Calculated properties

r2SCAN run on amorphous InGaZnO4, Zn atom (bonded to 4 O; 3.61 Å from the defect) at an O vacancy (charge +2; the missing O was bonded to 1 In and 2 Ga; nearest metals Ga at 1.9 Å, Ga at 2.2 Å, In at 2.3 Å, Zn at 2.8 Å and Zn at 2.9 Å) (remark: such values missed their lab check; a learned potential made the glass) finished: C_Q(⁶⁷Zn) = 23.4 MHz, electric field gradient asymmetry parameter = 0.61
HSE06 on r2SCAN geometries run on amorphous ternary oxide containing indium and zinc in a mole ratio of 1 to 3, Zn atom (neighbours O at 1.96, 1.98, 2.02 and 2.03 Å; nearest metal Zn at 2.67 Å; 3.21 Å from the defect) at interstitial H (charge +1; as a hydroxyl; nearest metals Zn at 2.5 Å, Zn at 2.5 Å, Zn at 2.6 Å, Zn at 2.6 Å and Zn at 2.6 Å) (remark: such values missed their lab check; a learned potential made the glass; includes a lasting rearrangement of the glass) finished: C_Q(⁶⁷Zn) = -10.3 MHz, electric field gradient asymmetry parameter = 0.68